Calculated properties

SCAN+rVV10 gives tetragonal ordered In0.4Ga0.4Al0.2P (I-4m2, #119) an electron band mass of 0.21 m_0. SCAN0 gives trigonal ordered K1.5Na0.5Mo0.5W0.5O4 (P3m1, #156) (uniaxial strain ε = +1% along [11-20]) (remark: doubtful: the cells may differ in a second way, such as a distortion that only some of them made, so their differences needn't come from the stated change) a calculated electronic band gap of 7.31 eV. MS-PBEl gives orthorhombic HfRhNiCu (Pmmm, #47) a cell volume per atom of 13.7 Å3/atom. GGA-PBEsol gives rhombohedral AgAs3 (R-3m, #166) a cell volume per atom of 19.1 Å3/atom. rVV10 predicts that trigonal InGeCrF6 (P3, #143) (uniaxial strain ε = +1.5% along [11-20]) has a calculated density of 3.984 g cm⁻³, a nearest-neighbor distance averaged over all atoms of 2.011 angstrom and a mean transverse normal strain of -0.736 %. GGA-PBEsol gives rhombohedral CaMgSe2 (R-3m, #166) a static dielectric constant ε0 of 14.1. r²SCAN+SOC gives trigonal SrYPt2Ga2 (P-3m1, #164) a D(E) averaged from about 0.2 eV below to about 0.2 eV above EF of 0.474 states/eV per atom. DSH gives trigonal Na6OTe2 (P-3m1, #164) a calculated electronic band gap of 2.98 eV.